PdCuIn2Bi4 (space group P3m1) was studied in r²SCAN, where its V/N equals 26.7 A^3/atom.

carbon dioxide-III (space group Cmce) (ε_[100] = +1.2%, uniaxial) was studied in HSE06+D3, where its electron effective mass m* equals 0.71 m_e.

Within r²SCAN-L, MnCr2GeS6 (space group R3) (R3 atomic arrangement with 38% mixed pairs) is found to have a calculated energy band gap of 0.00 eV.

calcium disulfide (CaS2) (space group C2/c) was studied in MACE-MPA-0 (machine-learned potential), where its minimum optical phonon frequency ω_min at the Γ point (imaginary modes negative) equals 86.05 cm⁻¹.

Within PBEsol, Cu2Co2PtAl5 (space group C2/m) is found to have a calculated energy band gap of 0.00 eV.

Within r²SCAN, Ga3In4As4Sb3 (space group R3m) is found to have an E_form of -0.33 eV/atom.

KAuBa2Sb2 (space group P-6m2) was studied in SevenNet-l3i5 (machine-learned potential), where its E_form equals -0.63 eV/atom.

LaYSbP (space group R3m) was studied in HISS (remark: without LO-TO splitting), where its highest optical phonon frequency at Γ equals 239 cm⁻¹.